Formula, Functional, Remark, Reaction Gibbs energy ΔrG at 100 °C and 1 bar [kJ/mol], Reaction Gibbs energy ΔrG at 200 °C and 1 bar [kJ/mol], Reaction Gibbs energy ΔrG at 300 °C and 1 bar [kJ/mol], Reaction Gibbs energy ΔrG at 400 °C and 1 bar [kJ/mol]
gas-phase conversion of BBr3 to BBr2SiH3 via silylation by Si2H6 with release of SiH3Br, ωB97M-V//ωB97X-D3(BJ), not checked against measurements, -17.5, -18.8, -20.0, -21.1
homogeneous gas reaction in which ZrCl4 and Zn(C2H5)2 swap ligands to yield Zr(C2H5)Cl3 and Zn(C2H5)Cl, ωB97M-V//ωB97X-D3(BJ), not checked against measurements, 10.4, 8.7, 7.0, 5.2